ordered Ga0.4Al0.6As (Cm) (uniaxially strained by -0.8% along [100]) was studied in GFN1-xTB (tight binding), where its strain energy equals 0.416 meV per atom and its longitudinal stress in uniaxial tension (+) or compression (−) equals -0.733 GPa.

Within r2SCAN+D3(BJ)-ATM, Na3WO3F3 (R3) (uniaxially strained by +2.4% along [0001]) is found to have a strain energy of 1.340 meV per atom and a longitudinal stress in uniaxial tension (+) or compression (−) of 1.384 GPa.

NaGaAs (C2/m) (-3% biaxial strain in the (001) plane) was studied in PBEsol, where its strain energy equals 9.958 meV per atom and its average in-plane stress (tensile positive) equals -2.423 GPa.

WMo2S2Se4 (Cm) (uniaxially strained by +1.2% along [010]) was studied in rVV10, where its strain energy equals 1.453 meV per atom and its longitudinal stress in uniaxial tension (+) or compression (−) equals 1.879 GPa.

Within r2SCAN, orthorhombic lanthanum orthotantalate (uniaxially strained by +1% along [010]) is found to have a strain energy of 0.507 meV per atom and a longitudinal stress in uniaxial tension (+) or compression (−) of 1.175 GPa.

Within PET-MAD-S 1.6+D3(BJ) (machine-learned potential), ZnGa2GeN4 (I-42m) (+1.5% (001) biaxial strain) is found to have a strain energy of 3.788 meV per atom and an average in-plane stress (tensile positive) of 3.546 GPa.

Within r2SCAN, ordered Sn0.25Si0.75 (R3m) (+1.6% (0001) biaxial strain) is found to have a strain energy of 6.501 meV per atom and an average in-plane stress (tensile positive) of 2.692 GPa.

Ag2CdI4 (I-42m) (+1.2% biaxial strain in the (100) plane) was studied in PBEsol, where its strain energy equals 0.501 meV per atom and its average in-plane stress (tensile positive) equals 0.181 GPa.

SnWMoS6 (Cm) (+2% strain along the [010] axis, no transverse cell relaxation) was studied in r2SCAN+D3(BJ), where its strain energy equals 4.833 meV per atom and its longitudinal stress in uniaxial tension (+) or compression (−) equals 3.842 GPa.

Within GFN1-xTB (tight binding), Pb3CdSe4 (C2/m) ((010) plane strained biaxially by -2.25%, remaining dimensions unchanged) is found to have a strain energy of 14.00 meV per atom and an average in-plane stress (tensile positive) of -4.133 GPa.

MgMoN2 (P63/mmc) (+0.8% uniaxial strain along [11-20]) was studied in PBEsol, where its strain energy equals 0.857 meV per atom and its longitudinal stress in uniaxial tension (+) or compression (−) equals 3.971 GPa.

ordered Ge0.5Si0.5O2 (Cmmm) (-1% (001) biaxial strain) was studied in rigid-ion Morse (force field), where its strain energy equals 2.734 meV per atom and its average in-plane stress (tensile positive) equals -5.054 GPa.

ordered HgTeSe1.5S0.5 (Cm) (+0.75% (001) biaxial strain) was studied in r2SCAN+D3(BJ), where its strain energy equals 0.977 meV per atom and its average in-plane stress (tensile positive) equals 0.765 GPa.

GaAlB2N4 (Amm2) (-2.25% biaxial strain in the (001) plane) was studied in optB86b-vdW, where its strain energy equals 13.39 meV per atom and its average in-plane stress (tensile positive) equals -11.56 GPa.

Li7TaO6 (R3) ((0001) plane strained biaxially by +2.4%, remaining dimensions unchanged) was studied in PBEsol, where its strain energy equals 6.930 meV per atom and its average in-plane stress (tensile positive) equals 4.768 GPa.

ScInS2 (R-3m) (-1.5% biaxial strain in the (0001) plane) was studied in r2SCAN, where its strain energy equals 3.881 meV per atom and its average in-plane stress (tensile positive) equals -1.758 GPa.

Within MACE-MPA-0 (machine-learned potential), MgLaNi2P2 (P-3m1) ((11-20) plane strained biaxially by -1.5%, remaining dimensions unchanged) is found to have a strain energy of 5.115 meV per atom and an average in-plane stress (tensile positive) of -3.418 GPa.

SrPbSn2O6 (R3) (+1.6% strain along the [0001] axis, no transverse cell relaxation) was studied in r2SCAN, where its strain energy equals 1.105 meV per atom and its longitudinal stress in uniaxial tension (+) or compression (−) equals 1.423 GPa.

Within AM05, ordered Zn0.5Mg0.5Se0.25Te0.75 (R3m) (uniaxially strained by +1% along [11-20]) is found to have a strain energy of 0.679 meV per atom and a longitudinal stress in uniaxial tension (+) or compression (−) of 0.506 GPa.

Within LDA, boron nitride (BN) (Fmm2) ([001]–[100] shear strain: +4.5%) is found to have a strain energy of 19.31 meV per atom and a shear stress component of 15.68 GPa.

Ca3SeC3 (P-6m2) (uniaxially strained by -2.25% along [0001]) was studied in PBEsol, where its strain energy equals 4.253 meV per atom and its longitudinal stress in uniaxial tension (+) or compression (−) equals -2.861 GPa.

MgFeNi2C (P4/mmm) (uniaxially strained by -0.5% along [100]) was studied in r2SCAN (remark: doubtful), where its strain energy equals 0.203 meV per atom and its longitudinal stress in uniaxial tension (+) or compression (−) equals -1.325 GPa.

ordered In0.5Al0.5Sb0.25As0.75 (P-4m2) (uniaxially strained by -1.5% along [001]) was studied in PBEsol, where its strain energy equals 0.922 meV per atom and its longitudinal stress in uniaxial tension (+) or compression (−) equals -0.720 GPa.

LiGaSSe (I2_12_12_1) (-2% (010) biaxial strain) was studied in SevenNet-0 (machine-learned potential), where its strain energy equals 3.033 meV per atom and its average in-plane stress (tensile positive) equals -1.116 GPa.